Computed values

reconstruction of clean monoclinic HfO₂(001) in which S was then put in place of O at 11.4 per nm², recoil ejection of S from the surface, kick along the outward normal to the S atom, which has 6 S-Hf bonds to the surface and lies 1.84 Å below the highest atom, 1.06 nm² cell at 0 K by r²SCAN+rVV10 on r²SCAN geometries (remark: not checked against measurements) => unrelaxed removal energy of neutral S (all atoms fixed) 6.87 eV